{"compound": "bare (110) face of RuAl", "system": "surface Ru atom (bonded to 6 Al and 4 Ru, and to N of the adsorbate; 0.2 Å above the adsorbate-free surface's top heavy atom) beside intact adsorbed HNMe2, coverage 1.00 per nm²", "method": "RPBE ΔSCF on r2SCAN+rVV10 geometries", "remark": "its lab check passed, but had no case like this", "Ru 3d5/2 core-level shift with respect to the substrate line [eV]": 0.20}